| compound | symmetry | system | method | computed band gap [eV] |
|---|---|---|---|---|
| Ag₂HgGeTe₃S | No. 1 | - | GW (G0W0@r²SCAN) | 0.82 |
| MgY2F8 | C2/m | (001) surface, 12.9 Å film | HISS | 9.44 |
| (101)-oriented Ca₄AlSn₃ surface | No. 140 | 8.0 Å slab | HSE06 hybrid DFT | 0.00 |
| (100)-oriented Ta₆Nb surface | No. 12 | 5.1 Å slab | HSE03 | 0.00 |
| AuIn₃ | - | slab model of the (100) surface, slab thickness of about 10 Å | HSE06 hybrid DFT | 0.00 |
| BaHfAs₂ | No. 12 | - | MS0 | 0.00 |
| (001)-oriented Rh₂WO₆ surface | No. 136 | 13.5 Å slab | GGA-PBEsol | 0.00 |
| Eu₂Zn₃In | No. 8 | - | HSE06 hybrid DFT | 0.00 |